r2SCAN meta-GGA gives an O atom (bonded to 2 In and 1 Ga; 2.26 Å from the defect) at interstitial H (charge +1; as a hydroxyl; nearest metals Ga at 2.5 Å, In at 2.7 Å, In at 2.8 Å, Ga at 3.1 Å and In at 3.1 Å) in amorphous InGaZnO4 (remark: not checked against measurements; a learned potential made the glass; without the cell's charged background, about 0.2 eV higher per unit of positive charge; with the core hole its sign may differ) an initial-state oxygen 1s core-electron binding energy minus its mean value in the film without defects of 0.12 eV and a defect-induced initial-state shift in the O 1s binding energy of the same atom of 0.14 eV.
transition-state theory on HSE06-D3(BJ)//r²SCAN+rVV10 predicts that tetrakis(dimethylamido)hafnium adsorbed on a full inhibitor layer of pivalic acid (bound by tBuCOOH + OH* → C5H9O2* + H2O; 2.8 per nm²) on a-SiO2 (4.1 OH/nm²) (1.45 nm² surface unit cell) (remark: not checked against measurements; one patch of a glass that a learned potential made; the slab has a lower form; with estimated vibrations) has a decadic logarithm of the molecular desorption rate constant in s⁻¹ at 150 °C of 11.3 and a decadic logarithm of the molecular desorption rate constant in s⁻¹ at 250 °C of 12.8.